pyrite-type GeN2 (space group Pa-3), (001) surface, 4.7 Å film by N12 => electron affinity χ 3.6 eV
Hf3Zr2S4Se6, isolated sheet by r²SCAN+rVV10 => electron affinity χ 5.1 eV
CsAgBr2, (100) slab, about 10 Å thick, with Cu for the outermost Ag by vdW-DF3-opt1 => electron affinity χ 3.1 eV
Cd2HgO3(11-20) (space group #166), 3.4 Å film by HISS+SOC => electron affinity χ 3.4 eV
BaPbF6 (barium hexafluoroplumbate) (space group #148), (11-20) facet, 3.7 Å film by DFT (PBEsol) => electron affinity χ 5.5 eV
CdHgS2(110) (space group #122), 8.3 Å film by DFT-LDA => electron affinity χ 4.9 eV
trirutile-type nickel antimonate(100), 9.3 Å film by HISS => electron affinity χ 6.0 eV
In2Ga3AsSb4 (space group Imm2), (100) surface, 4.4 Å film by DFT (r2SCAN) => electron affinity χ 3.9 eV
InSeO3F (space group P-1), (001) surface, 6.5 Å film by WC => electron affinity χ 3.5 eV
Tl2TiO3(100) (space group #62), 6.3 Å film by N12-SX => electron affinity χ 2.0 eV
Cd5SSe2Te2(010) (space group #8), 6.6 Å film by DFT (r2SCAN) => electron affinity χ 3.8 eV
Ag2SnTe3 (space group Fdd2), (010) surface, 13.5 Å film by PBEsol+D3(BJ) => electron affinity χ 4.5 eV